Simulation summary

- Al₂B₃N₃P₂ (space group Cm): LDA mean electron mass 0.43 electron masses
- TaNbO₅ (space group Pm), (001) in-plane biaxial strain of +3%, no out-of-plane cell relaxation: PBEsol (remark: doubtful) mean electron mass 0.46 electron masses
- PbSiCTe (space group R3m): r²SCAN+rVV10 mean electron mass 0.28 electron masses
- Ba₃ZrHf₂O₉ (space group P3̄m1): PBE mean electron mass 0.46 electron masses
- InAlN₂ (space group P3m1): PBE mean electron mass 0.15 electron masses
- Cu₂WS₄, 2D form, +4% in-plane uniaxial strain perpendicular to the shortest lattice vector: PBEsol mean electron mass 1.23 electron masses
- Y₄AlGaN₆ (space group Cm), same cell size and shape as In₄AlGaN₆: r2SCAN mean electron mass 0.34 electron masses
- Mg₃Be₃Zn₂S₈ (space group C2/m): PBE mean electron mass 0.63 electron masses
- 24R-SiC, under biaxial strain of +3% in the (0001) plane: PBEsol mean electron mass 0.40 electron masses [observed: unstrained SiC (phase not stated): electron mass = 0.6 m_e]
- In₂SeS, 2D form: LDA mean electron mass 0.20 electron masses
- Al₂CS (space group R3m): PBE+D4 mean electron mass 0.33 electron masses
- Sn₂OH₂ (space group C2/m), under biaxial strain of +0.75% in the (010) plane: rev-vdW-DF2 mean electron mass 0.70 electron masses
- Zn₂GeSiN₄ (space group Pc): r²SCAN+D3(BJ) mean electron mass 0.27 electron masses
- VReSe₄, 2D form, same cell size and shape as VReS₄: PBE mean electron mass 0.51 electron masses
- h-BN (space group P6₃/mmc), -1% uniaxial deformation along [112̄0]: rev-vdW-DF2 mean electron mass 0.53 electron masses
- GaInAl2O6 (space group P-3m1): r2SCAN mean electron mass 0.30 electron masses